First-principles data

formula, symmetry, system, method, remark, highest spin magnetic moment among all atomic sites [Bohr magnetons]
tetragonal RuFeAl₂, P4/mmm, at 4 GPa, DFT (PBE), doubtful, 0.813